DFT results

Compound  Space group  Functional  Theoretical energy gap [eV]
triclinic ScPS$_{4}$ (scandium thiophosphate)  P$\bar{1}$  HSE06  2.73
monoclinic C$_{10}$H$_{12}$O$_{4}$  P2$_{1}$  HSE06  6.91
MgTi6S12  C2/m  HSE06  0.00
MgVCoRu  F-43m  r²SCAN  0.00
orthorhombic CsLiThSe$_{3}$  Cmcm  HSE06  3.17
orthorhombic Bi$_{6}$O$_{7}$Cl$_{3}$F  Pnma  HSE06  3.92
rhombohedral Mg$_{2}$AgAl$_{3}$  R$\bar{3}$m  r²SCAN  0.00
NaLi2VS4  I-42m  HSE06  2.41